DFT results

1. ordered In0.25Al0.75Sb0.5As0.5 (C2, monoclinic), S-for-Sb substitution (S_Sb), site fraction 1/8: HSE06+D4 (remark: doubtful) cell spin magnetic moment 0.500 μ_B, largest local magnetic moment (spin contribution) 0.054 μ_B
2. TiC (titanium carbide) (P6_3/mmc, hexagonal), (0001)-oriented surface, d_slab = 8.6 Å: PBE IP 4.46 eV
3. ordered Mg0.6Zn0.4O (R-3m, rhombohedral), In-for-Mg substitution (In_Mg) (site 2 of 2), site fraction 1/12: MACE-MPA-0 (machine-learned potential) substitution energy E_sub 4.17 eV
4. ordered K0.5Na0.5Al0.5Ga0.5Te2 (I222, orthorhombic): PBE formation energy from the elements -0.70 eV per atom
5. ordered Mg0.5Zn0.5GeO3 (R3, rhombohedral): MACE-MPA-0 (machine-learned potential) Hill shear modulus 72.69 GPa, VRH Young's modulus 189.2 GPa, C11 324.0 GPa, C12 133.6 GPa, C13 74.47 GPa, C33 246.3 GPa
6. ordered Hf0.5Ti0.5B2 (P6/mmm, hexagonal), Ag-for-Ti substitution (Ag_Ti), site fraction 1/4: LDA (remark: doubtful: it includes the strain energy of another functional's geometry) substitution energy E_sub 6.75 eV
7. TaNbO5 (Pm), neutral O vacancy (next to 2 Ta), 28-atom cell, from the pure elements: SevenNet-l3i5 (machine-learned potential) energy of formation 4.65 eV
8. Pd2Ni3(110) slab (I4/mmm, tetragonal), d_slab = 7.6 Å: PBE vacuum work function 4.96 eV
9. LiBC5(010) slab (Amm2, orthorhombic), d_slab = 11.5 Å: PBE surface energy σ 3.18 J/m^2
10. NbW3(010) slab (Cmmm, orthorhombic), d_slab = 4.5 Å: PET-OMat-S (machine-learned potential) surface energy σ 2.85 J/m^2
11. ordered TiSi0.5Ge0.5(010) slab (C2/m, monoclinic), d_slab = 7.3 Å: r2SCAN (remark: doubtful: it includes the strain energy of another functional's geometry) surface energy σ 1.72 J/m^2
12. RhCo2(10-10) slab (P-3m1, trigonal), d_slab = 11.3 Å: PBE average DOS within approximately ±0.2 eV of the Fermi level 1.310 states/eV per atom, spin polarization near the Fermi level -47.63 %, largest local magnetic moment (spin contribution) 1.942 μ_B
13. Ga5AlP2As4 (R3, rhombohedral), neutral missing P atom (v_P) (next to 4 Ga), supercell size: 24 atoms, reference: pure elements: PET-OMat-S (machine-learned potential) energy of formation 3.08 eV
14. Zn6TeS2Se3(100) slab (C2, monoclinic), d_slab = 17.9 Å: PBEsol surface energy σ 0.46 J/m^2
15. CSi7 (P-4m2, tetragonal), N-for-C substitution (N_C), site fraction 1/4: PBEsol average DOS within approximately ±0.4 eV of the Fermi level 0.125 states/eV per atom
16. Pb3ZrHf2O9 (Cm, monoclinic): r2SCAN calculated E_g 3.52 eV
17. TiTaSi2 (P-6m2, hexagonal), neutral Ta on the Ti site (Ta_Ti), 36-atom simulation cell: PBEsol mean radial displacement of the defect's first coordination shell (positive outward) 0.020 angstrom, largest displacement of a host atom 0.029 angstrom
18. SnOS(001) slab (P2_13, cubic), d_slab = 11.5 Å: LDA conduction band minimum below the vacuum level 5.49 eV
19. WIrO4 (Cmmm, orthorhombic): PBE bulk modulus B 263 GPa
20. ordered Cd0.2Zn0.8Se(100) slab (I-4m2, tetragonal), d_slab = 6.1 Å: PBEsol conduction band minimum below the vacuum level 3.87 eV
21. fluorite-type cobalt disilicide(111) slab, d_slab = 9.2 Å: PBEsol average DOS within approximately ±0.2 eV of the Fermi level 0.687 states/eV per atom
22. Na3Cl2Br(11-20) slab (P-6m2, hexagonal), d_slab = 4.0 Å: HSE06 IP 7.88 eV
23. ordered Ga0.75Al0.25As (Pmm2, orthorhombic), Ge-for-Al substitution (Ge_Al), site fraction 1/4: PBEsol (remark: doubtful) substitution energy E_sub 1.57 eV
24. Y4PN3 (Pm-3m, cubic): PBE density ρ 5.256 g cm⁻³, avg. NN distance r_NN 2.568 angstrom, unit-cell parameter a 5.135 angstrom, average bond length from N to its 6 closest atoms 2.568 angstrom, average bond length from P to its 6 closest atoms 2.568 angstrom
25. H4NiPdS2O10 (P-1, triclinic): PBE atomic volume 11.1 A^3/atom
26. KSnAs(10-10) slab (P6_3mc, hexagonal), d_slab = 7.1 Å: rev-vdW-DF2 conduction band minimum below the vacuum level 2.81 eV
27. GaP (gallium phosphide) (R-3m, rhombohedral): PBE unit-cell parameter a 3.882 angstrom, c lattice constant 19.30 angstrom, density ρ 3.983 g cm⁻³, avg. NN distance r_NN 2.310 angstrom, shortest interatomic distance d_min 2.219 angstrom; vs experiment: GaP (F-43m): density 4.13 g/cm³ (theoretical density)
28. Ca2SbCl (P3m1): PBEsol bulk modulus B 30 GPa
29. BiInSe3, ultrathin sheet: PBE+D3(BJ) conduction band minimum below the vacuum level 5.14 eV
30. WP (P-6m2): revPBE (remark: doubtful: it includes the strain energy of another functional's geometry) formation energy from the elements -0.34 eV per atom
31. hcp La (P63/mmc), (0001) surface, 12.1 Å film: r²SCAN+D3(BJ) vacuum work function 3.26 eV; vs experiment: La (α, hexagonal, P63/mmc): work function 3.5 eV
32. TiW2CN2 (P-6m2, hexagonal), neutral W on the Ti site (W_Ti), 24-atom simulation cell: r2SCAN mean radial displacement of the defect's first coordination shell (positive outward) -0.012 angstrom, largest displacement of a host atom 0.021 angstrom